- one Si atom on free-standing monolayer h-BN with a six-atom pore (one ring) whose 6 edge atoms are each terminated by one H: r²SCAN+rVV10 (remark: not checked against measurements) further energy gain over its best ordinary site (at a site where it displaces an atom of the sheet, at coarser settings) 0.78 eV
- one C atom on free-standing pristine monolayer 1H-WS2: r²SCAN+rVV10 (remark: not checked against measurements) further energy gain over its best ordinary site (at a site where it displaces an atom of the sheet, at coarser settings) 1.73 eV